* Co-Pd-Pt-Be compound Co₄Pd₆Pt₄Be in I4/mmm, tetragonal: DFT (PBEsol) formation energy ΔEcp relative to the most competing phases 37 meV per atom, N(EF) 1.10 per eV per atom
* cobalt manganese oxide (CoMnO₂) in Pmn2₁, orthorhombic: r2SCAN meta-GGA crystal density 4.75 g/cc, formation energy ΔEcp relative to the most competing phases 156 meV per atom, E_coh per atom 4.87 eV/atom
* TiVOsAl in F-43m: r2SCAN meta-GGA largest local moment 1.97 μ_B, magnetization 0.48 T, magnitude of the spin polarisation of the Fermi-level density of states 22 %, ferromagnetic stabilization energy relative to the lowest competing magnetic order 94 meV per magnetic atom
* Mn₂MgLi₅N₃S in Pc, monoclinic: HSE06 hybrid DFT calculated minimum direct energy gap 2.35 eV
* La2In3N5 in Pmn21: r2SCAN meta-GGA crystal density 6.78 g/cc, formation energy ΔEcp relative to the most competing phases 12 meV per atom, E_coh per atom 4.56 eV/atom
* calcium copper tantalum oxide (Ca₂CuTaO₆) in P2₁/c, monoclinic: r2SCAN meta-GGA net magnetization 0.0 μ_B/atom
* tantalum iron silicide (Ta₃Fe₂Si) in C2/m, monoclinic: r2SCAN meta-GGA formation energy -0.3 eV/atom
* Au2VSb in P-1: r2SCAN+rVV10 V/N 19 Å³/atom